DFT results

compound; case; theory; remark; result
an isolated pair of neutral Ar and W atoms; lowest electronic state found, relative to the separate atoms; scalar-relativistic r2SCAN; "not checked against measurements; lacks spin-orbit coupling, which matters here"; "pair interaction energy at an interatomic distance of 1.6 Å 12.67 eV; pair interaction energy at an interatomic distance of 1.8 Å 5.848 eV; pair interaction energy at an interatomic distance of 2 Å 2.957 eV; pair interaction energy at an interatomic distance of 2.2 Å 1.516 eV; pair interaction energy at an interatomic distance of 2.4 Å 0.761 eV; pair interaction energy at an interatomic distance of 2.6 Å 0.389 eV"
pair of neutral Zr and Cs atoms in vacuum; lowest state found, E(AB) − E(A) − E(B); scalar-relativistic MP2; not checked against measurements; "pair interaction energy at an interatomic distance of 0.8 Å 642.6 eV; pair interaction energy at an interatomic distance of 0.9 Å 415.0 eV; pair interaction energy at an interatomic distance of 1 Å 279.1 eV; pair interaction energy at an interatomic distance of 1.1 Å 191.3 eV; pair interaction energy at an interatomic distance of 1.2 Å 132.0 eV; pair interaction energy at an interatomic distance of 1.3 Å 92.22 eV"
pair of neutral Kr and I atoms in vacuum; lowest state found, E(AB) − E(A) − E(B); scalar-relativistic LDA; not checked against measurements; "pair interaction energy at an interatomic distance of 1.3 Å 79.26 eV; pair interaction energy at an interatomic distance of 1.4 Å 55.14 eV; pair interaction energy at an interatomic distance of 1.5 Å 38.50 eV; pair interaction energy at an interatomic distance of 1.6 Å 27.09 eV; pair interaction energy at an interatomic distance of 1.8 Å 13.71 eV; pair interaction energy at an interatomic distance of 2 Å 6.778 eV"
an isolated pair of neutral Hg and Tl atoms; lowest electronic state found, relative to the separate atoms; scalar-relativistic Hartree-Fock; not checked against measurements; "pair interaction energy at an interatomic distance of 1 Å 412.3 eV; pair interaction energy at an interatomic distance of 1.1 Å 267.9 eV"
pair of neutral Mg and Br atoms in vacuum; lowest state found, E(AB) − E(A) − E(B); scalar-relativistic LDA; not checked against measurements; "pair interaction energy at an interatomic distance of 1.2 Å 34.53 eV; pair interaction energy at an interatomic distance of 1.3 Å 23.16 eV; pair interaction energy at an interatomic distance of 1.4 Å 14.88 eV; pair interaction energy at an interatomic distance of 1.5 Å 8.907 eV; pair interaction energy at an interatomic distance of 1.6 Å 4.682 eV; pair interaction energy at an interatomic distance of 1.8 Å -0.225 eV"
pair of neutral Ru and Sb atoms in vacuum; lowest state found, E(AB) − E(A) − E(B); scalar-relativistic Hartree-Fock; not checked against measurements; "pair interaction energy at an interatomic distance of 1.4 Å 51.46 eV; pair interaction energy at an interatomic distance of 1.5 Å 34.26 eV; pair interaction energy at an interatomic distance of 1.6 Å 22.71 eV; pair interaction energy at an interatomic distance of 1.8 Å 9.778 eV; pair interaction energy at an interatomic distance of 2 Å 3.966 eV; pair interaction energy at an interatomic distance of 2.2 Å 1.341 eV"
pair of neutral V and Sb atoms in vacuum; lowest state found, E(AB) − E(A) − E(B); scalar-relativistic r2SCAN; "not checked against measurements; r2SCAN's free V atom has a configuration that isn't the lowest in CCSD(T)"; "pair interaction energy at an interatomic distance of 1.6 Å 12.62 eV; pair interaction energy at an interatomic distance of 1.8 Å 4.354 eV; pair interaction energy at an interatomic distance of 2 Å 0.217 eV; pair interaction energy at an interatomic distance of 2.2 Å -1.484 eV; pair interaction energy at an interatomic distance of 2.4 Å -2.050 eV"
pair of neutral Li and Ne atoms in vacuum; lowest state found, E(AB) − E(A) − E(B); scalar-relativistic ωB97M-V; not checked against measurements; "pair interaction energy at an interatomic distance of 0.05 Å 6307.9 eV; pair interaction energy at an interatomic distance of 0.07 Å 4060.1 eV; pair interaction energy at an interatomic distance of 0.1 Å 2458.5 eV; pair interaction energy at an interatomic distance of 0.125 Å 1746.8 eV; pair interaction energy at an interatomic distance of 0.15 Å 1291.4 eV; pair interaction energy at an interatomic distance of 0.2 Å 761.6 eV"
pair of neutral Sb and Hg atoms in vacuum; lowest state found, E(AB) − E(A) − E(B); scalar-relativistic MP2; not checked against measurements; "pair interaction energy at an interatomic distance of 1.5 Å 39.64 eV; pair interaction energy at an interatomic distance of 1.6 Å 25.82 eV; pair interaction energy at an interatomic distance of 1.8 Å 10.90 eV; pair interaction energy at an interatomic distance of 2 Å 4.542 eV; pair interaction energy at an interatomic distance of 2.2 Å 1.942 eV; pair interaction energy at an interatomic distance of 2.4 Å 1.025 eV"
an isolated pair of neutral I and Tl atoms; lowest electronic state found, relative to the separate atoms; scalar-relativistic MP2; not checked against measurements; "pair interaction energy at an interatomic distance of 1 Å 376.6 eV; pair interaction energy at an interatomic distance of 1.1 Å 241.1 eV"
pair of neutral V and Y atoms in vacuum; lowest state found, E(AB) − E(A) − E(B); scalar-relativistic ωB97M-V; not checked against measurements; "pair interaction energy at an interatomic distance of 1.2 Å 45.63 eV; pair interaction energy at an interatomic distance of 1.3 Å 28.23 eV; pair interaction energy at an interatomic distance of 1.4 Å 17.10 eV; pair interaction energy at an interatomic distance of 1.5 Å 10.03 eV; pair interaction energy at an interatomic distance of 1.6 Å 5.674 eV; pair interaction energy at an interatomic distance of 1.8 Å 1.563 eV"
pair of neutral O and Ir atoms in vacuum; lowest state found, E(AB) − E(A) − E(B); scalar-relativistic r2SCAN; not checked against measurements; "pair interaction energy at an interatomic distance of 0.5 Å 914.3 eV; pair interaction energy at an interatomic distance of 0.6 Å 494.9 eV; pair interaction energy at an interatomic distance of 0.7 Å 270.7 eV"
pair of neutral Be and Rh atoms in vacuum; lowest state found, E(AB) − E(A) − E(B); scalar-relativistic r2SCAN; not checked against measurements; "pair interaction energy at an interatomic distance of 0.125 Å 8312.2 eV; pair interaction energy at an interatomic distance of 0.15 Å 6016.0 eV; pair interaction energy at an interatomic distance of 0.2 Å 3538.8 eV; pair interaction energy at an interatomic distance of 0.25 Å 2289.4 eV; pair interaction energy at an interatomic distance of 0.3 Å 1530.3 eV; pair interaction energy at an interatomic distance of 0.35 Å 1044.4 eV"
pair of neutral Zn and Lu atoms in vacuum; lowest state found, E(AB) − E(A) − E(B); scalar-relativistic Hartree-Fock; not checked against measurements; "pair interaction energy at an interatomic distance of 1.4 Å 29.24 eV; pair interaction energy at an interatomic distance of 1.5 Å 20.30 eV; pair interaction energy at an interatomic distance of 1.6 Å 14.41 eV; pair interaction energy at an interatomic distance of 1.8 Å 7.616 eV; pair interaction energy at an interatomic distance of 2 Å 4.145 eV; pair interaction energy at an interatomic distance of 2.2 Å 2.315 eV"
pair of neutral Sn and W atoms in vacuum; lowest state found, E(AB) − E(A) − E(B); scalar-relativistic LDA; not checked against measurements; "pair interaction energy at an interatomic distance of 0.4 Å 8136.4 eV; pair interaction energy at an interatomic distance of 0.45 Å 5611.6 eV; pair interaction energy at an interatomic distance of 0.5 Å 3988.7 eV; pair interaction energy at an interatomic distance of 0.6 Å 2168.4 eV; pair interaction energy at an interatomic distance of 0.7 Å 1238.7 eV; pair interaction energy at an interatomic distance of 0.8 Å 725.7 eV"
pair of neutral Zr and Xe atoms in vacuum; lowest state found, E(AB) − E(A) − E(B); scalar-relativistic r2SCAN; "not checked against measurements; r2SCAN's free Zr atom has a configuration that isn't the lowest in CCSD(T)"; "pair interaction energy at an interatomic distance of 1.1 Å 189.2 eV; pair interaction energy at an interatomic distance of 1.2 Å 131.6 eV; pair interaction energy at an interatomic distance of 1.3 Å 92.75 eV; pair interaction energy at an interatomic distance of 1.4 Å 65.30 eV; pair interaction energy at an interatomic distance of 1.5 Å 45.65 eV; pair interaction energy at an interatomic distance of 1.6 Å 32.05 eV"
pair of neutral Si and Mo atoms in vacuum; lowest state found, E(AB) − E(A) − E(B); scalar-relativistic CCSD(T); not checked against measurements; "pair interaction energy at an interatomic distance of 1.2 Å 42.55 eV; pair interaction energy at an interatomic distance of 1.4 Å 16.40 eV; pair interaction energy at an interatomic distance of 1.5 Å 9.637 eV; pair interaction energy at an interatomic distance of 1.6 Å 5.204 eV; pair interaction energy at an interatomic distance of 1.8 Å 0.384 eV; pair interaction energy at an interatomic distance of 2 Å -1.395 eV"
pair of neutral Mg and Cd atoms in vacuum; lowest state found, E(AB) − E(A) − E(B); scalar-relativistic Hartree-Fock; not checked against measurements; "pair interaction energy at an interatomic distance of 1.1 Å 67.51 eV; pair interaction energy at an interatomic distance of 1.2 Å 44.46 eV; pair interaction energy at an interatomic distance of 1.3 Å 30.07 eV; pair interaction energy at an interatomic distance of 1.4 Å 20.96 eV; pair interaction energy at an interatomic distance of 1.5 Å 15.02 eV; pair interaction energy at an interatomic distance of 1.6 Å 11.03 eV"
pair of neutral Co and Ba atoms in vacuum; lowest state found, E(AB) − E(A) − E(B); scalar-relativistic LDA; not checked against measurements; "pair interaction energy at an interatomic distance of 0.3 Å 9111.3 eV; pair interaction energy at an interatomic distance of 0.35 Å 6111.4 eV; pair interaction energy at an interatomic distance of 0.4 Å 4283.1 eV; pair interaction energy at an interatomic distance of 0.45 Å 3029.6 eV; pair interaction energy at an interatomic distance of 0.5 Å 2155.9 eV; pair interaction energy at an interatomic distance of 0.6 Å 1166.1 eV"
an isolated pair of neutral Se and Rb atoms; lowest electronic state found, relative to the separate atoms; scalar-relativistic ωB97M-V; not checked against measurements; "pair interaction energy at an interatomic distance of 0.3 Å 8080.7 eV; pair interaction energy at an interatomic distance of 0.35 Å 5460.1 eV; pair interaction energy at an interatomic distance of 0.4 Å 3797.7 eV; pair interaction energy at an interatomic distance of 0.45 Å 2712.0 eV; pair interaction energy at an interatomic distance of 0.5 Å 2006.8 eV; pair interaction energy at an interatomic distance of 0.6 Å 1116.4 eV"
pair of neutral Li and Ta atoms in vacuum; lowest state found, E(AB) − E(A) − E(B); scalar-relativistic ωB97M-V; "not checked against measurements; lacks spin-orbit coupling, which matters here"; pair interaction energy at an interatomic distance of 2.2 Å -0.551 eV
pair of neutral Ca and Xe atoms in vacuum; lowest state found, E(AB) − E(A) − E(B); scalar-relativistic r2SCAN; not checked against measurements; "pair interaction energy at an interatomic distance of 2 Å 7.601 eV; pair interaction energy at an interatomic distance of 2.2 Å 4.067 eV; pair interaction energy at an interatomic distance of 2.4 Å 2.212 eV; pair interaction energy at an interatomic distance of 2.6 Å 1.247 eV; pair interaction energy at an interatomic distance of 2.8 Å 0.741 eV; pair interaction energy at an interatomic distance of 3 Å 0.466 eV"
an isolated pair of neutral S atoms; lowest electronic state found, relative to the separate atoms; scalar-relativistic Hartree-Fock; not checked against measurements; "pair interaction energy at an interatomic distance of 0.45 Å 878.2 eV; pair interaction energy at an interatomic distance of 0.5 Å 651.3 eV; pair interaction energy at an interatomic distance of 0.6 Å 384.6 eV; pair interaction energy at an interatomic distance of 0.7 Å 245.6 eV; pair interaction energy at an interatomic distance of 0.8 Å 165.3 eV; pair interaction energy at an interatomic distance of 0.9 Å 111.5 eV"
an isolated pair of neutral Cd and In atoms; lowest electronic state found, relative to the separate atoms; scalar-relativistic MP2; not checked against measurements; "pair interaction energy at an interatomic distance of 0.9 Å 418.0 eV; pair interaction energy at an interatomic distance of 1 Å 271.9 eV; pair interaction energy at an interatomic distance of 1.2 Å 116.7 eV; pair interaction energy at an interatomic distance of 1.3 Å 75.37 eV; pair interaction energy at an interatomic distance of 1.4 Å 48.93 eV; pair interaction energy at an interatomic distance of 1.5 Å 32.05 eV"